Calculated properties

| Compound | Space group | Case | Theory | Remark | p-projected spin magnetization within the atom's PAW sphere [electrons] |
|---|---|---|---|---|---|
| monoclinic hafnia | - | Te_O defect, charge +1, spin 1/2, on the O site with 3 Hf at a mean 2.08 Å, about C1 symmetry, nucleus: O with 3 Hf at 2.04 to 2.29 Å, 2.63 Å from the atom with the most spin | HSE | this charge is never the stable one | 0.083 |
| alpha-Al2O3 | R-3c | C on Al's site next to Mg on Al's site, charge +2, spin 1, about C1 symmetry, nucleus: O with 4 Al at 1.88 to 2.05 Å, 4.47 Å from the atom with the most spin | HSE | - | 0.163 |
| wurtzite GaN | P63mc | Ca on Ga's site, charge +1, spin 1, about Cs symmetry, nucleus: N with 4 Ga at 1.93 to 1.96 Å, 2.91 Å from the atom with the most spin, mean of 2 alike | HSE | - | 0.050 |